DFT results

tetragonal Ta4NbMo7 (space group I4/mmm) was studied in SevenNet-0 (machine-learned potential), where its S-wave velocity of the polycrystalline material equals 1.729 km/s and its Debye temperature from elastic constants equals 228.3 K. Within HSE06, baddeleyite-type TiO2 (space group P2_1/c) (+1.5% equibiaxial strain in (001)) is found to have a frequency of the lowest Γ-point optical mode (negative values denote imaginary frequencies) of 113.2 cm⁻¹.